Crystal	Space group	System	Functional	Formation energy (charge +1, Fermi level at VBM) [eV]	Formation energy (charge 0, Fermi level at VBM) [eV]	Formation energy (charge -1, Fermi level at VBM) [eV]	Formation energy (charge -2, Fermi level at VBM) [eV]
rhombohedral CdAlAsSe	R3m	F atom occupying a Se lattice site, optimal growth conditions for forming the defect	r2SCAN+rVV10 with HSE06 band edges	0.39	1.72	2.75	5.57